Calculated properties

## PdNb$_{2}$ [Fmmm], biaxially strained by -1% in the (100) plane
HSE12s results
average DOS within approximately ±0.2 eV of the Fermi level: 0.568 states/eV per atom
Fermi velocity averaged over the Fermi surface: 5.979 10⁵ m/s
E$_{strain}$: 1.558 meV per atom
mean in-plane stress σ$_{∥}$ (positive = tensile): -1.513 GPa

## Sn2SiGe2 [R3m], at 6 GPa
LDA results
average DOS within approximately ±0.2 eV of the Fermi level: 0.116 states/eV per atom

## Cd$_{5}$CaAs$_{4}$ [P-3m1]
LDA (VWN) results
average DOS within approximately ±0.2 eV of the Fermi level: 0.180 states/eV per atom

## AlPtCa [P-62m]
vdW-DF-cx results
average DOS within approximately ±0.2 eV of the Fermi level: 0.466 states/eV per atom